DFT results

NiFe (#166) by HISS (remark: doubtful: it includes the strain energy of another functional's geometry) -> relative energy E_rel (reference: P42/mmc structure) 185.1 meV per atom